Simulation summary

Formula  Space group  Theory  States at the Fermi level [per eV per atom]
La8CoCu2  C2/m  r2SCAN  0.97
SrCuIn2  Cmcm  r2SCAN  0.37
Ti2CuAs3  P-4m2  r2SCAN  0.52
Sr3Au2Zn9  Immm  r2SCAN  0.34
DyCo2Ge2  I4/mmm  r2SCAN  0.49
FeRu2Al3  P4/mmm  r2SCAN  0.32
Ca3Pd2Ag4  C2/m  r2SCAN  0.34
Rh2AuZn3  P4/mmm  r2SCAN  0.25
Th2S3  Pnma  r2SCAN  0.43
CaNiIr2Ga4  R-3m  r2SCAN  0.50
Ni5Sb  Cmmm  r2SCAN  1.16
CaNiIn5  P4/mmm  r2SCAN  0.36